Simulation summary

Compound; Symmetry; Case; Functional; Remark; Result
zinc blende AlAs; F4̄3m; point defect Cuᵢ, net charge +1 e; DFT (PBEsol); -; "nearest-neighbor Cu–As distance (4 As atoms) 2.50 angstrom; spring constant along the Cu–As axis for each of the 4 nearest As atoms 2.3 eV/Å²; nearest-neighbor Cu–Al distance (6 Al atoms) 2.88 angstrom; spring constant along the Cu–Al axis for each of the 6 nearest Al atoms 0.6 eV/Å²"
amorphous WO3 with 4.1 OH per nm² (a model of tungsten's native oxide); -; reaction HfI4 → HfI3* + I*, 1.46 nm² cell; HSE06-D3(BJ)//r2SCAN+rVV10; "r2SCAN+rVV10 missed its lab check on barriers; from a constrained structure, not a true saddle; one patch of a glass that a learned potential made"; "barrier height measured from the adsorbed state 0.34 eV; ETS − E(separated reactants) -1.32 eV"